Simulation summary

## HfWN2 [P-6m2], C substituting for N, 1 in 18
DFT-r2SCAN results
density of states within about 0.4 eV of the Fermi energy: 0.297 states/eV per atom

## zinc-blende copper(I) bromide, (110) face, t_film = 7.9 Å
PW91 results
remark: doubtful: the cells may differ in a second way, such as a distortion that only some of them made, so their differences needn't come from the stated change
ionization potential (IP): 5.31 eV